Computed values

Calculations on Ir5Rh4(001) surface in Immm, orthorhombic (5.7 Å thin film) with r2SCAN+D3(BJ)-ATM+SOC (remark: doubtful: it includes the strain energy of another functional's geometry) yield a surface formation energy of 3.26 J/m².
Calculations on a neutral Rb vacancy (17-fold site) in Rb2ZnAsH in P21/m (30-atom cell) with DFT-LDA yield a cell spin magnetic moment of 1 Bohr magnetons and a maximum atom-resolved spin moment of 0.081 Bohr magnetons.
Calculations on the (010) surface of IrSb2 in P21/c (13.1 Å film) with DFT (r2SCAN) yield a conduction band minimum below the vacuum level of 4.73 eV.
With DFT (PBEsol), we obtain for the (10-10) surface of Hf3C2N in P-3m1 (11.2 Å film) a density of states within about 0.2 eV of the Fermi energy of 0.413 states/eV per atom.
With BLYP, we obtain for K2H6CoP2O8 in C2/m, monoclinic a maximum atom-resolved spin moment of 2.585 Bohr magnetons.
With PET-OMAD-S (machine-learned potential), we obtain for a gallium dopant on an aluminum site (Ga_Al) in Nb6WAl in Pm-3, cubic (sublattice concentration 1/4) a substitution energy E_sub of -0.10 eV.
Calculations on Nb5CrRuPd in Pmm2, orthorhombic with DFT (PBEsol) yield a density of states within about 0.4 eV of the Fermi energy of 0.911 states/eV per atom, a spin polarization around the Fermi energy of 2.52 %, a maximum atom-resolved spin moment of 1.391 Bohr magnetons and a formation energy referenced to the Pm-3 phases of Cr6RuPd and Nb6RuPd of 34.88 meV atom⁻¹.
With DFT (r2SCAN), we obtain for 2H-silver aluminum oxide(10-10) surface (7.5 Å thin film) a valence band maximum below the vacuum level of 5.30 eV.
Calculations on MoCo2Al(110) surface in Fm-3m, cubic (4.1 Å thin film) with PBEsol+DMFT yield a computed band gap of 0.00 eV.
Calculations on a two-dimensional crystal of TiSe2 (titanium(IV) selenide) in R-3m, rhombohedral (thickness of 2 layers) with optB88-vdW yield a density of states within about 0.2 eV of the Fermi energy of 0.296 states/eV per atom.
Calculations on the (11-20) surface of Cs3Cl2Br in P-3m1 (12.4 Å film) with DFT (r2SCAN) yield a valence band maximum below the vacuum level of 5.51 eV.
With EAM (force field), we obtain for PtPd2Au in C2/m, monoclinic (remark: without LO-TO splitting) a maximum zone-center phonon frequency (no LO-TO splitting) of 181 cm^-1.
With DFT (r2SCAN), we obtain for an indium dopant on a tin site (In_Sn) (site 5 of 5) in Sn5Ge11 in Pm, monoclinic (sublattice concentration 1/10) a lattice parameter along the a axis of 7.308 Å, a b-axis lattice constant of 4.175 Å, a c lattice constant of 13.90 Å, an average distance from the impurity site to the 4 nearest atoms of 2.708 Å and a relative change in mean atomic volume of -0.386 %.
Calculations on the (11-20) surface of La2Pd2SiAs in P-6m2 (6.4 Å film) with hybrid DFT (HSE06) (remark: doubtful: it includes the strain energy of another functional's geometry) yield a surface formation energy of 1.28 J/m².
Calculations on L10 VPt(101) surface (11.0 Å thin film) with hybrid DFT (HSE06) yield a density of states within about 0.2 eV of the Fermi energy of 0.725 states/eV per atom.
Calculations on SrCu3Ge2(100) surface in C2/m, monoclinic (7.1 Å thin film) with DFT (PBEsol) (remark: doubtful) yield a density of states within about 0.2 eV of the Fermi energy of 0.500 states/eV per atom.
With r2SCAN+D3(BJ), we obtain for a two-dimensional crystal of gray arsenic (thickness of 2 layers) (remark: doubtful) a cleavage energy of 0.44 J/m².
With DFT-LDA, we obtain for PtPdNi2Si2Ge2 in Pm a density of states within about 0.4 eV of the Fermi energy of 0.327 states/eV per atom.
Calculations on the (010) surface of MnFe4PtNi2 in Cm (6.8 Å film) with DFT (PBEsol) yield a magnetic moment per atom of 2.06 Bohr magnetons per atom.
With HSE12, we obtain for Ag9Cu(101) surface in P4/m, tetragonal (13.5 Å thin film) (remark: doubtful: the k-mesh, or the interpolation on it, may be too coarse) a density of states within about 0.2 eV of the Fermi energy of 0.240 states/eV per atom.
With hybrid DFT (HSE06), we obtain for SnGe5(010) surface in P21/m, monoclinic (H-capped slab of thickness 6.2 Å) a conduction band minimum below the vacuum level of 3.14 eV.
With hybrid DFT (HSE06), we obtain for a bismuth dopant on a phosphorus site (Bi_P) in Cs2Ca2PAs in P4mm, tetragonal (Bi doping level: 12.5%) a lattice parameter along the a axis of 5.171 Å, a c lattice constant of 8.274 Å, an average distance from the impurity site to the 4 nearest atoms of 3.209 Å and a relative change in mean atomic volume of 1.909 %.
With DFT (r2SCAN), we obtain for Sn3Si11C2 in P3m1, trigonal a density of states within about 0.4 eV of the Fermi energy of 0.104 states/eV per atom.
With DFT (r2SCAN), we obtain for a nitrogen dopant on a sulfur site (N_S) in LaAuS2 in Pnnm, orthorhombic (sublattice concentration 1/16) (remark: doubtful) a substitution energy E_sub of 3.32 eV.
With MS-B86bl, we obtain for S substituting for Se in In3Se2 in R-3m (1 in 14) a density of states within about 0.4 eV of the Fermi energy of 0.252 states/eV per atom.
Calculations on CaPdCd in Pnma with r2SCAN+D3(BJ)-ATM yield a computed band gap of 0.00 eV.
With DFT (PBEsol), we obtain for Sr6As3P in Cm, monoclinic a formation enthalpy of -1.08 eV atom⁻¹.
Calculations on a rhodium dopant on a cobalt site (Rh_Co) (site 2 of 2) in CaCo2P2 in P3221, trigonal (sublattice concentration 1/12) with AM05 (remark: doubtful: it includes the strain energy of another functional's geometry) yield a substitution energy E_sub of -0.20 eV.
Calculations on AgSn4(101) surface in P4/nbm, tetragonal (4.4 Å thin film) with SOGGA (remark: doubtful) yield a density of states within about 0.2 eV of the Fermi energy of 0.392 states/eV per atom.
With SevenNet-0+D3(BJ) (machine-learned potential), we obtain for a neutral Zr vacancy (site 2 of 2) in Pb3Zr2TiO9 in P3m1 (30-atom cell, from the pure elements) a defect formation enthalpy ΔH_f of 14.30 eV.
With hybrid DFT (HSE06), we obtain for a two-dimensional crystal of LiSnBr3 a computed maximum gap around the Fermi energy of 3.621 eV and a computed ε(lowest unoccupied) − ε(highest occupied) of 3.621 eV.
Calculations on a silver dopant on a titanium site (Ag_Ti) in Ti2Pd3 in C2/m, monoclinic (sublattice concentration 1/12) with DFT (PBEsol) yield a density of states within about 0.4 eV of the Fermi energy of 0.819 states/eV per atom.